DFT results

Formula & Space group & Functional & Energy of mixing from TiNi2Al3 and TiCo2Al3 in the P4/mmm structure [meV/atom] & Poisson's ratio (Hill average) & Longitudinal speed of sound in a polycrystal [km/s] & Transverse speed of sound in a polycrystal [km/s] & Elastic Debye temperature [K] \\
\hline
TiCoNiAl3 & I4/mmm & DFT (PBEsol) & 17.32 & 0.275 & 7.012 & 3.905 & 551.7 \\